DFT results

a-SiOC with 9% C and no H, with a single Sn interstitial (cell average, taking the minimum-energy configuration from each cell) was studied in r²SCAN+rVV10 on r²SCAN geometries (remark: not checked against measurements; the glass is a bond-switching model), where its (2+/0) thermodynamic transition level above the valence band edge equals 2.04 eV.

The recoil ejection of H from the surface of HF-treated Si(110) (starting termination of one H per top Si, uptake of 2.4 HF per nm²) (PKA: H with 1 H–Si bond to the surface, depth from topmost atom: 0.70 Å, E_PKA = 3.897 eV, direction: outward normal, cell: 1.25 nm², temperature: 0 K, one trajectory) was studied in r²SCAN molecular dynamics, where its H rise (t = 2.07 fs) equals 0.53 Å, its H rise (t = 4.71 fs) equals 1.05 Å, its H rise (t = 8.57 fs) equals 1.56 Å and its H rise (t = 13.94 fs) equals 2.04 Å.

Within HISS, boron substituting for silicon with added hydrogen close to the interface between Si₄O₅N₂ and Si(001) (d_int = 7.7 Å (in Si, from interface #1)) (remark: one site in one model; one charge is only metastable; the same calculation in HSE06 missed its lab check) is found to have a (0/-1) charge transition level above the Si VBM of 1.65 eV.

Within r²SCAN+rVV10+SOC, substitutional F on one S site with an adjacent S vacancy on the opposite side of free-standing monolayer 2H-WS₂ (remark: the same atoms are lower as another defect; such values missed their lab check) is found to have a (+/0) thermodynamic transition level above the valence band edge of 0.54 eV, a (+/0) thermodynamic transition level below the conduction band edge of 1.17 eV, an ε(+1/0) vs. vacuum of -5.19 eV, a (0/−) thermodynamic transition level above the valence band edge of 1.62 eV, a (0/−) thermodynamic transition level below the conduction band edge of 0.09 eV and an ε(0/-1) vs. vacuum of -4.10 eV.

Ga on Al's site next to Li on Al's site in wurtzite AlN (P63mc) (charge 0, spin 1, about Cs symmetry, nucleus: N with 3 Al at 1.89 to 1.92 Å and 1 Li at 2.21 Å, with the most spin) was studied in HSE06, where its smallest-magnitude principal value of the ¹⁴N hyperfine tensor equals -7.22 MHz, its principal component of A(¹⁴N) with the second-largest magnitude equals -7.48 MHz, its largest-magnitude principal component of the nitrogen-14 hyperfine interaction equals 45.1 MHz and its core spin-polarisation contribution to the ¹⁴N Fermi contact term equals -17.3 MHz.

H at an interstitial site in amorphous In-Zn oxide (In:Zn = 1:2 at. ratio) (N = 156 atoms, sample 6, EF − E_CBM = 0, with respect to ½H₂) was studied in HISS (remark: a learned potential made the glass; the activation energy is too high, to judge by measurements), where its E_form,min + E_mig (long-range), charge +1 equals 0.46 eV.

Within rev-vdW-DF2, Al(CH3)3Cl adsorbed on Al/Ru-terminated RuAl(110) (remark: some starts fell apart, so it may be short-lived) is found to have a shortest H-Ru distance (adsorbate H, surface Ru) of 1.94 Å, a shortest Cl-Ru distance (adsorbate Cl, surface Ru) of 2.60 Å, a shortest Cl-Al distance (adsorbate Cl, surface Al) of 2.67 Å, a largest Al-C bond length inside the adsorbate of 2.00 Å, an intra-adsorbate C–H bond length of 1.15 Å and an intra-adsorbate Al–Cl bond length of 2.56 Å.

An O atom (bonded to 1 In and 2 Ga at 1.83 to 2.25 Å) in amorphous In-Ga-O with In:Ga = 1:5 (quenched sample no. 6, free of defects) was studied in r²SCAN (remark: such values missed their lab check; a learned potential made the glass), where its ¹⁷O quadrupolar coupling constant C_Q equals -5.02 MHz and its electric field gradient asymmetry parameter equals 0.76.